Calculations on hydrogen at an interstitial site (H_i) in cubic BN (F-43m, No. 216) (charge state -1, C_3v symmetry) with RPBE at r2SCAN's lattice yield a bond length r(H–B) in the defect centre of 1.226 angstrom.